Calculated properties

[r²SCAN+rVV10] antiperovskite Ti3InN: density = 6.18 g/cm³, energy above competing phases = 27 meV/atom, cohesive energy = 5.45 eV/atom, states at Fermi level = 0.44 per eV per atom [measured: density = 6.15 g/cm³ (cubic, X-ray density)]
[r²SCAN+U+rVV10] Y5W2O12 (C2/m): density = 6.68 g/cm³, energy above competing phases = 24 meV/atom
[r2SCAN meta-GGA] BaAgScTe3 (Cmcm): density = 6.01 g/cm³, energy above competing phases = 24 meV/atom, cohesive energy = 3.97 eV/atom
[r2SCAN meta-GGA] Hf6Fe16Si7 (Cm), no spin: density = 9.91 g/cm³, cohesive energy = 5.25 eV/atom, states at Fermi level = 0.994 per eV per atom
[r2SCAN meta-GGA] CsSbF6 (R-3): density = 4.23 g/cm³, energy above competing phases = -99 meV/atom, cohesive energy = 3.86 eV/atom
[r2SCAN meta-GGA] Ca3Ni4Ge4N3 (I4/mmm): density = 5.54 g/cm³, energy above competing phases = 33 meV/atom, cohesive energy = 4.55 eV/atom, states at Fermi level = 0.27 per eV per atom
[r2SCAN meta-GGA] ThOs4B4 (P4_2/n): density = 14.91 g/cm³, energy above competing phases = -47 meV/atom, cohesive energy = 7.50 eV/atom, states at Fermi level = 0.05 per eV per atom
[r²SCAN+rVV10] Sc3SeS3 (I4_132): density = 3.52 g/cm³, energy above competing phases = 50 meV/atom, cohesive energy = 5.64 eV/atom, states at Fermi level = 0.38 per eV per atom
[r2SCAN meta-GGA] FeCo5 (P-3m1): density = 8.73 g/cm³, energy above competing phases = 9 meV/atom, cohesive energy = 4.78 eV/atom, states at Fermi level = 0.77 per eV per atom
[r²SCAN+rVV10] Ag2HgSnTe4 (I-42m): density = 6.51 g/cm³, energy above competing phases = 20 meV/atom, cohesive energy = 2.71 eV/atom, states at Fermi level = 0.01 per eV per atom
[r²SCAN+rVV10] Sc2Ti3Si4 (P2_1/c): density = 3.91 g/cm³, energy above competing phases = -33 meV/atom, cohesive energy = 5.61 eV/atom, states at Fermi level = 0.70 per eV per atom
[r²SCAN+U] BaCd2V2O8 (I4_1/acd): density = 5.20 g/cm³, energy above competing phases = -9 meV/atom
[r²SCAN+U] Li7W5O16 (P-1): density = 6.58 g/cm³, energy above competing phases = 97 meV/atom
[r2SCAN meta-GGA] NbAuAl2 (P4/mmm): density = 8.75 g/cm³, energy above competing phases = 178 meV/atom, cohesive energy = 4.57 eV/atom, states at Fermi level = 0.34 per eV per atom
[r2SCAN meta-GGA] NbSi31 (Cm): density = 2.45 g/cm³, energy above competing phases = 158 meV/atom, cohesive energy = 4.62 eV/atom
[r2SCAN meta-GGA] Zr2Ni3Ge4 (Cmce): density = 8.15 g/cm³, energy above competing phases = 40 meV/atom, cohesive energy = 5.14 eV/atom, states at Fermi level = 0.44 per eV per atom